a (11-20)-oriented Au3AgIn surface (P3m1, no. 156) (slab thickness = 6.9 Å) was studied in DFT-PBE (remark: doubtful), where its separation of the film's two opposite outermost atomic planes equals 5.065 Å. The (100) surface of HPbOBr (Pnma) (10.9 Å film) was studied in DFT-r2SCAN, where its separation of the film's two opposite outermost atomic planes equals 9.950 Å and its shortest interatomic distance d_min equals 0.969 Å. Within DFT-PBEsol, a (100)-oriented KHS surface (P21/m, no. 11) (slab thickness = 8.4 Å) is found to have a separation of the film's two opposite outermost atomic planes of 6.091 Å and a shortest interatomic distance d_min of 1.362 Å. Within DFT-r2SCAN, the (11-20) surface of CaGaGeH (P3m1) (6.2 Å film) is found to have a separation of the film's two opposite outermost atomic planes of 5.920 Å and a shortest interatomic distance d_min of 1.639 Å. Within DFT-PBE, a (11-20)-oriented LaScH4 surface (R-3m, no. 166) (slab thickness = 3.7 Å) is found to have a separation of the film's two opposite outermost atomic planes of 2.037 Å and a shortest interatomic distance d_min of 2.026 Å. Within DFT-PBEsol, the (100) surface of RbZrFeAs2 (I-4m2) (4.2 Å film) (remark: doubtful) is found to have a separation of the film's two opposite outermost atomic planes of 5.230 Å. Within DFT-PBE, a (110)-oriented CsCl-type CsH surface (slab thickness = 16.3 Å) is found to have a separation of the film's two opposite outermost atomic planes of 13.57 Å and a shortest interatomic distance d_min of 3.189 Å. Within DFT-PBE, a (11-20)-oriented CoAg surface (P-6m2, no. 187) (slab thickness = 5.4 Å) is found to have a separation of the film's two opposite outermost atomic planes of 4.387 Å. a (111)-oriented Mg2OsH6 surface (Fm-3m, no. 225) (slab thickness = 11.5 Å) was studied in DFT-PBEsol, where its separation of the film's two opposite outermost atomic planes equals 9.808 Å and its shortest interatomic distance d_min equals 1.695 Å. a (100)-oriented orthorhombic CaH2 surface (slab thickness = 11.8 Å) was studied in DFT-PBE, where its separation of the film's two opposite outermost atomic planes equals 10.91 Å and its shortest interatomic distance d_min equals 2.175 Å. Within DFT-r2SCAN, a (110)-oriented fcc ScH2 surface (slab thickness = 5.0 Å) is found to have a separation of the film's two opposite outermost atomic planes of 3.628 Å and a shortest interatomic distance d_min of 1.970 Å. a (101)-oriented epsilon-TiH2 surface (I4/mmm, no. 139) (slab thickness = 5.1 Å) was studied in DFT-PBE, where its separation of the film's two opposite outermost atomic planes equals 4.259 Å and its shortest interatomic distance d_min equals 1.916 Å. Within DFT-PBE, the (11-20) surface of CaHCl (P63/mmc) (7.7 Å film) is found to have a separation of the film's two opposite outermost atomic planes of 6.198 Å and a shortest interatomic distance d_min of 2.115 Å. a (010)-oriented AlH3 surface (Pnnm, no. 58) (slab thickness = 7.4 Å) was studied in DFT-PBE, where its separation of the film's two opposite outermost atomic planes equals 7.869 Å and its shortest interatomic distance d_min equals 1.587 Å. a (11-20)-oriented Na3N surface (P6/mmm, no. 191) (slab thickness = 8.9 Å) was studied in DFT-PBEsol (remark: doubtful), where its separation of the film's two opposite outermost atomic planes equals 9.518 Å.